Computed values

BaGd2Se4 (Pnma) was studied in r2SCAN+rVV10, where its electron density-of-states effective mass equals 0.38 m_e, its effective conduction band density of states (300 K) equals 6e+18 per cm³, its energy offset of the next same-spin conduction band equals 0.22 eV, its energy separation to the opposite-spin conduction band minimum equals 0.09 eV, its effective mass of holes equals 0.87 m_e and its hole DOS mass mdh equals 0.96 m_e. Ba2ZnNpS5 (Cmc21) was studied in r2SCAN+rVV10, where its electron density-of-states effective mass equals 13 m_e, its effective conduction band density of states (300 K) equals 1.2e+21 per cm³, its energy offset of the next same-spin conduction band equals 0.00 eV, its effective mass of holes equals 3.4 m_e, its hole DOS mass mdh equals 2.7 m_e and its effective density of states at the valence band edge at room temperature equals 1.1e+20 per cm³. Within r2SCAN+rVV10, triclinic C₉H₅O₅Re (P1̄) is found to have an electron density-of-states effective mass of 6.1 m_e, an effective conduction band density of states (300 K) of 3.7e+20 per cm³, an energy offset of the second conduction band from the first of 0.13 eV, an effective mass of holes of 28 m_e, a hole DOS mass mdh of 14 m_e and an effective density of states at the valence band edge at room temperature of 1.2e+21 per cm³. KRu(PO4)2 (P-1) was studied in r²SCAN, where its electron density-of-states effective mass equals 9.3 m_e, its effective conduction band density of states (300 K) equals 7.2e+20 per cm³, its energy offset of the next same-spin conduction band equals 0.17 eV, its effective mass of holes equals 2.5 m_e, its hole DOS mass mdh equals 5.3 m_e and its effective density of states at the valence band edge at room temperature equals 3e+20 per cm³. monoclinic C₆H₄Br₂ (P2₁/c) was studied in r2SCAN+rVV10, where its electron density-of-states effective mass equals 3.7 m_e, its effective conduction band density of states (300 K) equals 1.8e+20 per cm³, its energy offset of the second conduction band from the first equals 0.00 eV, its effective mass of holes equals 3.8 m_e, its hole DOS mass mdh equals 11 m_e and its effective density of states at the valence band edge at room temperature equals 9.5e+20 per cm³. orthorhombic Na₄P₂Se₆ (Cmce) was studied in r2SCAN+rVV10, where its electron density-of-states effective mass equals 0.67 m_e, its effective conduction band density of states (300 K) equals 1.4e+19 per cm³, its energy offset of the second conduction band from the first equals 0.04 eV, its effective mass of holes equals 2.2 m_e, its hole DOS mass mdh equals 3.1 m_e and its effective density of states at the valence band edge at room temperature equals 1.4e+20 per cm³. YCrTiO5 (Pbam) was studied in r2SCAN+U, where its electron density-of-states effective mass equals 2.7 m_e, its effective conduction band density of states (300 K) equals 1.1e+20 per cm³, its energy offset of the next same-spin conduction band equals 0.04 eV, its effective mass of holes equals 11 m_e, its hole DOS mass mdh equals 8.7 m_e and its effective density of states at the valence band edge at room temperature equals 6.5e+20 per cm³. orthorhombic Zr₃WN₆ (Cmc2₁) was studied in r²SCAN, where its electron density-of-states effective mass equals 1.7 m_e, its effective conduction band density of states (300 K) equals 5.8e+19 per cm³, its energy offset of the second conduction band from the first equals 0.42 eV, its effective mass of holes equals 2.1 m_e, its hole DOS mass mdh equals 4.2 m_e and its effective density of states at the valence band edge at room temperature equals 2.2e+20 per cm³. Within r2SCAN+U, Tl3CaNi2F9 (P-3m1) is found to have an electron density-of-states effective mass of 1.4 m_e, an effective conduction band density of states (300 K) of 4.2e+19 per cm³, an energy offset of the next same-spin conduction band of 0.44 eV, an effective mass of holes of 3.2 m_e, a hole DOS mass mdh of 7.8 m_e and an effective density of states at the valence band edge at room temperature of 5.5e+20 per cm³. hexagonal Ca₃AsP₂ (P6̄2m) was studied in r2SCAN+rVV10, where its electron density-of-states effective mass equals 0.93 m_e, its effective conduction band density of states (300 K) equals 2.3e+19 per cm³, its energy offset of the second conduction band from the first equals 0.03 eV, its effective mass of holes equals 0.53 m_e, its hole DOS mass mdh equals 0.84 m_e and its effective density of states at the valence band edge at room temperature equals 1.9e+19 per cm³. alpha-SnF2 (C2/c) was studied in r²SCAN, where its electron density-of-states effective mass equals 1.2 m_e, its effective conduction band density of states (300 K) equals 3.2e+19 per cm³, its energy offset of the second conduction band from the first equals 0.35 eV, its effective mass of holes equals 1.2 m_e, its hole DOS mass mdh equals 1.5 m_e and its effective density of states at the valence band edge at room temperature equals 4.8e+19 per cm³. CsHgBeF6 (C2) was studied in r²SCAN, where its electron density-of-states effective mass equals 12 m_e, its effective conduction band density of states (300 K) equals 1e+21 per cm³, its energy offset of the next same-spin conduction band equals 4.10 eV, its hole DOS mass mdh equals 21 m_e, its effective density of states at the valence band edge at room temperature equals 2.4e+21 per cm³ and its separation of the two highest valence bands in the VBM spin channel equals 0.53 eV. rhombohedral Rb₃Ac₃HfO₈ (R3̄m) was studied in r²SCAN, where its electron density-of-states effective mass equals 0.53 m_e, its effective conduction band density of states (300 K) equals 9.7e+18 per cm³, its energy offset of the second conduction band from the first equals 0.93 eV, its effective mass of holes equals 1.3 m_e, its hole DOS mass mdh equals 2.4 m_e and its effective density of states at the valence band edge at room temperature equals 9.6e+19 per cm³. hexagonal BaZn₃In₂O₇ (P6₃mc) was studied in r²SCAN, where its electron density-of-states effective mass equals 0.22 m_e, its effective conduction band density of states (300 K) equals 2.6e+18 per cm³, its energy offset of the second conduction band from the first equals 2.12 eV, its effective mass of holes equals 2.8 m_e, its hole DOS mass mdh equals 6.7 m_e and its effective density of states at the valence band edge at room temperature equals 4.4e+20 per cm³. Within r²SCAN, rhombohedral Ag₆HgF₈ (R3̄) is found to have an electron density-of-states effective mass of 0.44 m_e, an effective conduction band density of states (300 K) of 7.2e+18 per cm³, an energy offset of the second conduction band from the first of 3.89 eV, an effective mass of holes of 11 m_e, a hole DOS mass mdh of 22 m_e and an effective density of states at the valence band edge at room temperature of 2.6e+21 per cm³. trigonal Mg₂PbBi₂ (P3̄m1) was studied in r2SCAN+rVV10, where its electron density-of-states effective mass equals 0.15 m_e, its effective conduction band density of states (300 K) equals 1.4e+18 per cm³, its energy offset of the second conduction band from the first equals 0.81 eV, its effective mass of holes equals 0.33 m_e, its hole DOS mass mdh equals 0.96 m_e and its effective density of states at the valence band edge at room temperature equals 2.3e+19 per cm³.